| Crystal | Space group | Case | Theory | Remark | Formation energy [eV/atom] | experiment |
|---|---|---|---|---|---|---|
| Fe3V | Pm-3n | - | LAK | doubtful | 0.02 | - |
| In2Ag2Cu | P-3m1 | - | vdW-DF2 | doubtful: it includes the strain energy of another functional's geometry | 0.26 | - |
| C2H8NO2P | P21/c | - | mBEEF | doubtful: it includes the strain energy of another functional's geometry | -0.67 | - |
| ScNa2AsSe2S2 | P2/m | - | PET-MAD-S 1.6 (machine-learned potential) | - | -1.25 | - |
| GaAgSe2 | Ama2 | - | MS1 | doubtful: it includes the strain energy of another functional's geometry | -0.36 | GaAgSe2 (I-42d): formation enthalpy -239.4 kJ/mol (298 K, EMF) |
| Hf2Co2Pt | P4/mbm | - | HSE | - | -0.60 | - |
| SnPdCuAg | Pmmm | - | GGA-PBEsol | - | -0.18 | - |
| TiRh5 | Cmmm | - | MACE-MPA-0 (machine-learned potential) | - | -0.41 | - |
| NiPtCa2O6 | R-3 | - | HSE | doubtful: it includes the strain energy of another functional's geometry | -1.56 | - |
| Bi2OS2 | P4/nmm | - | rev-vdW-DF2 | doubtful: it includes the strain energy of another functional's geometry | -0.83 | - |
| As4Se5 | P21/m | - | PET-OMat-S+D3(BJ) (machine-learned potential) | - | -0.04 | - |
| Ag2UGe2 | I4/mmm | - | SevenNet-0 (machine-learned potential) | - | -0.02 | - |
| Ag5Co2Ru3 | R-3m | - | BEEF-vdW | doubtful: it includes the strain energy of another functional's geometry | 0.81 | - |
| Re2S2SeTe | Pm | - | HSE | doubtful: it includes the strain energy of another functional's geometry | -0.29 | - |
| SrVNiAs2 | I-4m2 | - | GGA-PBEsol | - | -0.72 | - |
| RbAsF4 | C2 | - | SevenNet-l3i5 (machine-learned potential) | - | -2.48 | - |
| Au2MgSiS4 | I-42m | - | HSE | - | -0.56 | - |
| TaHgAgLiTe4 | P222 | - | r²SCAN | - | -0.34 | - |
| Sn2CdPb2S5 | R-3m | - | GGA-PBEsol | - | -0.50 | - |
| PdCo2Se4 | P-1 | ordered P-1 structure | GGA-PBEsol | - | -0.32 | - |
| CdPb2S2Se | C2 | - | PET-MAD-S 1.6 (machine-learned potential) | - | -0.68 | - |
| PtCoIr2Si2 | P3m1 | - | HSE | doubtful: it includes the strain energy of another functional's geometry | -0.53 | - |
| Ge2Hg2STe3 | P4/mmm | - | GGA-PBEsol | - | -0.07 | - |
| GaAlAg6Mg8 | I4/mmm | - | TM | doubtful: it includes the strain energy of another functional's geometry | -0.13 | - |